First-principles data

the O-site N dopant in amorphous InGaZnO (In/Ga/Zn = 2/1/1) (O site originally coordinated by Ga (1.87 Å) and two In (2.05 and 2.14 Å)) was studied in HISS (remark: a learned potential made the glass; not checked against measurements, and a related check on crystals missed; a single hole may be bound too weakly; one site in one model), where its effective correlation energy U equals 1.39 eV.
Within HSE06, a +2 charged peroxide defect (self-trapped holes) in amorphous indium gallium zinc oxide (In:Ga:Zn = 5:1:3) (on atoms up to a few Å from an O site at the VB top, whose original bonds measured 1.89 Å to Zn and 2.07, 2.24 and 2.24 Å to In) (remark: a learned potential made the glass; not checked against measurements, and a related check on crystals missed; a single hole may be bound too weakly; one site in one model) is found to have an effective correlation energy U of -0.48 eV.
a near-interface Si dangling bond with two O and one Si back-bonds at SiO₂ on Si(111) (1.4 Å from interface 1 on the amorphous SiO₂ side) was studied in HSE06 (remark: one site in one model; this method missed its lab check), where its effective correlation energy U (charge 0) equals 1.00 eV.
a Ga vacancy near the interface of Al2O3 on GaN(0001) (6.1 Å into the GaN from interface 1, the Ga face, (0001), of GaN against Al2O3, at a site bonded to 4 N) was studied in HSE06 (remark: one site in one model; a broken-symmetry spin state; this method missed its lab check), where its effective correlation energy U (charge 0) equals 0.69 eV.
Within HSE06, a C vacancy near the interface of SiO2 on 4H-SiC(11-20) (4-fold Si-coordinated site in 4H-SiC, 5.3 Å away from interface 2) (remark: one site in one model; this method missed its lab check) is found to have an effective correlation energy U (charge +1) of 0.05 eV, an effective correlation energy U (charge 0) of 1.22 eV and an effective correlation energy U (charge -1) of -0.04 eV.
Within HSE06, an interstitial O2 molecule in amorphous In-Ga-Zn oxide (In:Ga:Zn = 3:2:1) (at a site beside a void where it rests at charge 0 as a triplet O2 molecule, with O bonded to no metal, and O bonded to In at 2.58 Å) (remark: a learned potential made the glass; not checked against measurements, and a related check on crystals missed; one site in one model) is found to have an effective correlation energy U of 0.35 eV.
Within r²SCAN, O_i in a-In-Ga-Zn-O (In:Ga:Zn = 3:1:1) (peroxo site (q = 0 geometry), O(1)–In 2.11/2.11 Å, O(2)–Zn 2.06 Å, O(2)–In 2.15 Å) (remark: a learned potential made the glass; not checked against measurements, and a related check on crystals missed; a single hole may be bound too weakly; one site in one model; a lower form of another sort isn't counted) is found to have an effective correlation energy U of -0.50 eV.
Within HSE06, nitrogen vacancy near the Si₃N₄/Si(001) interface (4.3 Å from interface 2 in a-Si₃N₄, coordinated by 3 Si) (remark: one site in one model; this method missed its lab check) is found to have an effective correlation energy U (charge 0) of 0.82 eV.
Within r²SCAN, holes self-trapped as a peroxide in the +2 charge state in amorphous gallium zinc oxide (Ga:Zn atomic ratio 1:1) (in a few-Å radius around an O site at the VB edge, original nearest neighbors Zn 1.89 Å, Zn 1.90 Å, Zn 1.91 Å) (remark: a learned potential made the glass; not checked against measurements, and a related check on crystals missed; a single hole may be bound too weakly; one site in one model; a lower form of another sort isn't counted; the holes would rather be in the valence band) is found to have an effective correlation energy U of -0.03 eV.
Within TASK, an O vacancy near the interface of Hf0.5Zr0.5O2/SiO2 on Si(001) (1.8 Å into the amorphous Hf0.5Zr0.5O2 from interface 3, the second interface of SiO2 with Hf0.5Zr0.5O2, at a site bonded to 1 Hf + 1 Si) (remark: one site in one model; not converged with the cell's size; a lower structure may be missing; the same calculation in HSE06 missed its lab check) is found to have an effective correlation energy U (charge +1) of -2.79 eV.
a +2 charged peroxide defect (self-trapped holes) in amorphous indium gallium zinc oxide (In:Ga:Zn = 1:4:1) (within a few Å of a VBM O site, initial bond lengths: O–Ga 1.90 Å, O–Zn 1.91 and 1.98 Å) was studied in DD-PBE0 (remark: a learned potential made the glass; not checked against measurements, and a related check on crystals missed; a single hole may be bound too weakly; one site in one model; includes a lasting rearrangement of the glass), where its effective correlation energy U equals -0.44 eV.
oxygen interstitial close to the SiO₂/Si₃N₄ interface (d = 5.5 Å from interface 1 into a-SiO₂, bonding: 2 Si (q = 0), 2 Si (q = -2)) was studied in HSE06 (remark: one site in one model; the defect moves or rebonds away from this site; not converged with the cell's size; its depth differs with its charge; this method missed its lab check), where its effective correlation energy U (charge -1) equals -0.12 eV.
Within DD-PBE0, O interstitial in amorphous InGaZnO₄ (at a site where it rests at charge 0 as a peroxide ion, with O bonded to Ga at 1.85 Å, In at 2.28 Å, In at 2.29 Å, and O bonded to Zn at 1.96 Å, In at 2.22 Å) (remark: a learned potential made the glass; not checked against measurements, and a related check on crystals missed; a single hole may be bound too weakly; one site in one model) is found to have an effective correlation energy U of -0.94 eV.
an intact O₂ molecule in the interstitial space of amorphous In–Ga–Zn oxide (In/Ga/Zn = 1/2/1) (void-adjacent site where it sits as triplet O₂ in charge state 0, neither O bonded to a metal) was studied in HSE06 (relaxed in HSE06) (remark: a learned potential made the glass; not checked against measurements, and a related check on crystals missed; one site in one model), where its effective correlation energy U equals 0.47 eV.
interstitial H near the interface of Si3N4 on the polar faces of GaN (1.8 Å into the amorphous Si3N4 from interface 2, the N face, (000-1), of GaN against Si3N4, bonded to 1 N at charge +1, bonded to 1 Si at charge -1) was studied in HSE06 (remark: one site in one model; the H stays a proton, with its electrons on the stack's own atoms; its depth differs with its charge; this method missed its lab check), where its effective correlation energy U (charge 0) equals -0.92 eV.
nitrogen substituting for oxygen in amorphous indium zinc oxide with In:Zn = 1:2 (on a host O site, original nearest neighbours Zn (1.95 Å), Zn (2.03 Å), In (2.12 Å) and In (2.51 Å)) was studied in HISS (remark: a learned potential made the glass; not checked against measurements, and a related check on crystals missed; a single hole may be bound too weakly; one site in one model; includes a lasting rearrangement of the glass), where its effective correlation energy U equals 0.68 eV.
Within TASK, oxygen vacancy near the HfO₂/Si(001) interface (depth 3.2 Å in a-HfO₂ from interface 2, the lower face of Si(001), with 3 Hf nearest neighbours) (remark: one site in one model; not converged with the cell's size; a lower structure may be missing; the same calculation in HSE06 missed its lab check) is found to have an effective correlation energy U (charge +1) of 0.85 eV.
Within HSE06, interstitial O atom in the vicinity of the a-Al₂O₃/a-InGaZn₄O₇ interface (d = 2.3 Å from interface 2 into a-Al₂O₃, bonding: 3 Al (q = 0), 3 Al (q = -2)) (remark: one site in one model; the defect moves or rebonds away from this site; not converged with the cell's size; this method missed its lab check) is found to have an effective correlation energy U (charge -1) of -0.45 eV.
an O vacancy near the SiO₂/GaN interface, polar faces of GaN (interface 1, GaN (0001) (Ga face)/amorphous SiO₂, d = 2.5 Å into the SiO₂, site bonded to 2 Si atoms) was studied in HSE06 (remark: one site in one model; a lower state of another sort isn't counted; the defect moves or rebonds away from this site; a charge may be bound only by the small cell; this method missed its lab check), where its effective correlation energy U (charge +1) equals -1.69 eV.
Within HISS, an O vacancy near the interface of amorphous SiO2 on amorphous InGaZnO4 (1.2 Å into the amorphous InGaZnO4 from interface 2, at a site bonded to 3 In) (remark: one site in one model; includes a wider rearrangement of the stack; not converged with the cell's size; a lower structure may be missing; the same calculation in HSE06 missed its lab check) is found to have an effective correlation energy U (charge +1) of -0.79 eV.
Within DD-PBE0, O_i in a-In-Ga-Zn-O (In:Ga:Zn = 2:1:3) (at a site where it rests at charge 0 as a peroxide ion, with O bonded to Zn at 2.01 Å, Zn at 2.01 Å, Zn at 2.05 Å, and O bonded to Zn at 1.92 Å, In at 2.20 Å) (remark: a learned potential made the glass; not checked against measurements, and a related check on crystals missed; a single hole may be bound too weakly; one site in one model) is found to have an effective correlation energy U of -0.82 eV.
O_i in a-In-Ga-Zn-O (In:Ga:Zn = 3:1:2) (peroxo site, q = 0 geometry: d(O–Ga) = 1.89 Å, d(O–In) = 2.25 Å, d(O′–In) = 2.29 and 2.31 Å) was studied in HISS (remark: a learned potential made the glass; not checked against measurements, and a related check on crystals missed; a single hole may be bound too weakly; one site in one model; a lower form of another sort isn't counted), where its effective correlation energy U equals -2.04 eV.
Within HISS, interstitial O atom in the vicinity of the a-HfO₂/a-SiO₂ interface (1.8 Å into the amorphous HfO2 from interface 2, bonded to 4 Hf at charge +2, bonded to 2 Hf + 1 Si at charge -2) (remark: one site in one model; includes a wider rearrangement of the stack; the defect moves or rebonds away from this site; not converged with the cell's size; its depth differs with its charge; the same calculation in HSE06 missed its lab check) is found to have an effective correlation energy U (charge -1) of -1.44 eV.
a vacant O site near the interface of orthorhombic-phase Hf₀.₅Zr₀.₅O₂(100) on amorphous SiO₂ (site bonded to 2 Hf and 2 Zr, 3.0 Å on the orthorhombic Hf₀.₅Zr₀.₅O₂ side of interface 1) was studied in TASK (remark: one site in one model; a nearby site is lower; a lower state of another sort isn't counted; the same calculation in HSE06 missed its lab check), where its effective correlation energy U (charge +1) equals 0.20 eV.